1. AgCu2Sn (I-4m2): DFT (LDA) density of states within about 0.2 eV of the Fermi energy 0.260 states/eV per atom, average electron speed at the Fermi level 9.788 10⁵ m/s
2. orthorhombic SbAlNP (No. 17): DFT (LDA) density of states within about 0.2 eV of the Fermi energy 0.144 states/eV per atom
3. trigonal CoNiCuSn₂ (No. 156), +1% (112̄0) biaxial strain: HISS density of states within about 0.2 eV of the Fermi energy 0.350 states/eV per atom, E_strain 2.308 meV/atom, avg. in-plane stress (+ = tension) 2.324 GPa
4. CaCu2Zn2B (P4/mmm): DFT (LDA) density of states within about 0.2 eV of the Fermi energy 0.266 states/eV per atom
5. monoclinic Si₃Se₄ (No. 12): AM05 density of states within about 0.2 eV of the Fermi energy 0.285 states/eV per atom
6. orthorhombic MnCo (No. 51), at a pressure of 4 GPa: hybrid DFT (HSE06) density of states within about 0.2 eV of the Fermi energy 0.425 states/eV per atom, average electron speed at the Fermi level 5.800 10⁵ m/s
7. trigonal Co₂Zn₂Ge (No. 164): hybrid DFT (HSE06) density of states within about 0.2 eV of the Fermi energy 0.380 states/eV per atom, arithmetic mean of the Voigt and Reuss shear moduli 58.40 GPa, modulus of elasticity (Hill average) 154.4 GPa, elastic tensor component C11 245.5 GPa, elastic tensor component C12 138.5 GPa, elastic tensor component C13 71.13 GPa
8. tetragonal MgZr₂Au₃ (No. 123), lattice fixed to that of MgTi₂Au₃: DFT (LDA) density of states within about 0.2 eV of the Fermi energy 0.676 states/eV per atom
9. tetragonal CoAgSn₄ (No. 123): rMS-RPBEl density of states within about 0.2 eV of the Fermi energy 0.557 states/eV per atom
10. tetragonal Hf₄PtCu (No. 123): r2SCAN-L density of states within about 0.2 eV of the Fermi energy 0.622 states/eV per atom
11. Ta2GaC MAX phase (P63/mmc): WC density of states within about 0.2 eV of the Fermi energy 0.385 states/eV per atom
12. rhombohedral La₂FeZnO₆ (No. 148): AM05 density of states within about 0.2 eV of the Fermi energy 0.595 states/eV per atom, DOS spin polarization near EF -99.91 %, largest on-site spin moment 1.707 μB
13. Heusler Co₂MnGa, +2% (111) biaxial strain: WC density of states within about 0.2 eV of the Fermi energy 0.626 states/eV per atom, average electron speed at the Fermi level 1.861 10⁵ m/s, DOS spin polarization near EF 66.91 %, largest on-site spin moment 2.679 μB [measured: unstrained Co2MnGa (L21, Fm-3m): ordered moment = 3 μB (for Mn)]
14. W4PdSi5 (P4/mmm): DFT (LDA) density of states within about 0.2 eV of the Fermi energy 0.686 states/eV per atom
15. monoclinic InGa₃P₂Bi₂ (No. 6): DFT (r2SCAN) density of states within about 0.2 eV of the Fermi energy 0.106 states/eV per atom
16. rhombohedral Ga₂NP (No. 160): hybrid DFT (HSE06) density of states within about 0.2 eV of the Fermi energy 0.038 states/eV per atom
17. tetragonal BaIrRhC₂ (No. 119): DFT (PBEsol) density of states within about 0.2 eV of the Fermi energy 0.206 states/eV per atom, arithmetic mean of the Voigt and Reuss shear moduli 61.60 GPa, modulus of elasticity (Hill average) 160.4 GPa, elastic tensor component C11 281.7 GPa, elastic tensor component C12 172.8 GPa, elastic tensor component C13 50.58 GPa
18. orthorhombic In₃Al₂NSb₄ (No. 44): rMS-RPBEl density of states within about 0.2 eV of the Fermi energy 0.076 states/eV per atom
19. half-Heusler MnCoTe: optB86b-vdW+SOC density of states within about 0.2 eV of the Fermi energy 0.451 states/eV per atom, largest on-site spin moment 3.467 μB, largest orbital moment magnitude on any atom 0.029 μB
20. hexagonal ScGa₂ (No. 191): DFT (PBEsol) density of states within about 0.2 eV of the Fermi energy 0.395 states/eV per atom, average electron speed at the Fermi level 5.689 10⁵ m/s
21. rhombohedral Ba₂Rh₂Zn (No. 166), -1.6% (0001) biaxial strain: DFT (r2SCAN) density of states within about 0.2 eV of the Fermi energy 0.658 states/eV per atom, avg. in-plane stress (+ = tension) -2.302 GPa
22. tetragonal YAg₂Zn₂ (No. 139), -1.2% (110) biaxial strain: r2SCAN-L density of states within about 0.2 eV of the Fermi energy 0.530 states/eV per atom
23. BaCuSi2 (R-3m): SCAN density of states within about 0.2 eV of the Fermi energy 0.332 states/eV per atom
24. orthorhombic Ta₂VN₃ (No. 38): optB86b-vdW density of states within about 0.2 eV of the Fermi energy 0.102 states/eV per atom